Calculated properties

LaIn₃Bi₂ in C2/c, No. 15, (001) surface plane, 9.2 Å film | r²SCAN | surface energy γ 0.29 J/m^2
MgCdTe₂ in R3m, No. 160, (112̄0) surface plane, 6.9 Å film | r²SCAN | surface energy γ 0.35 J/m^2
ScZr₂Zn₆ in P6/mmm, No. 191, (101̄0) surface plane, 19.2 Å film | LDA (remark: doubtful: it includes the strain energy of another functional's geometry) | surface energy γ 1.99 J/m^2
MgScNi in Cmcm, No. 63, (001) surface plane, 7.5 Å film | r2SCAN+rVV10 | surface energy γ 1.53 J/m^2
Zr₂ZnAl in I4/mmm, No. 139, (100) surface plane, 6.4 Å film | LDA (remark: doubtful: it includes the strain energy of another functional's geometry) | surface energy γ 1.98 J/m^2
YHfCu₄ in P4/mmm, No. 123, (110) surface plane, 9.4 Å film | SG4 (remark: doubtful: it includes the strain energy of another functional's geometry) | surface energy γ 1.43 J/m^2
Pt3AuZn2 in P4/mmm, (110) surface, 8.0 Å film | r²SCAN | surface energy γ 1.64 J/m^2
TaPt₂ in I4/mmm, No. 139, (001) surface plane, 12.6 Å film | PET-MAD-S 1.6 (machine-learned potential) | surface energy γ 2.34 J/m^2
γ′-Ni3Al in Pm-3m, (311) surface, 5.3 Å film | LDA (remark: doubtful: it includes the strain energy of another functional's geometry) | surface energy γ 2.90 J/m^2
RuAl₆Si₂ in P6̄2m, No. 189, (101̄0) surface plane, 17.5 Å film | WC (remark: doubtful: it includes the strain energy of another functional's geometry) | surface energy γ 0.98 J/m^2
CaMgLa2 in P4/mmm, (110) surface, 5.7 Å film | r2SCAN+D3(BJ)-ATM | surface energy γ 0.73 J/m^2
CdInPS in R3m, No. 160, (112̄0) surface plane, 4.1 Å film | GGA-PBEsol | surface energy γ 0.47 J/m^2
Cs₂TiF₆ in Fm3̄m, No. 225, (110) surface plane, 12.7 Å film | MS-PBEl (remark: doubtful: it includes the strain energy of another functional's geometry) | surface energy γ 0.10 J/m^2
Ag₃Cu₂Al₃ in P3m1, No. 156, (112̄0) surface plane, 7.1 Å film | r²SCAN | surface energy γ 1.00 J/m^2
YNiAl₃ in Pnma, No. 62, (010) surface plane, 4.0 Å film | MACE-MPA-0 (machine-learned potential) | surface energy γ 1.34 J/m^2
GeSiC₂ in Ama2, No. 40, (100) surface plane, 7.9 Å film | PET-OMAD-S (machine-learned potential) | surface energy γ 0.40 J/m^2